{"formula": "orthorhombic ZrTi2N3", "sg": "Immm", "xc": "DFT (r2SCAN)", "remark": "doubtful: it includes the strain energy of another functional's geometry", "ΔH_mix relative to ZrN (Fm-3m) and TiN (Fm-3m) [meV/atom]": 53.07}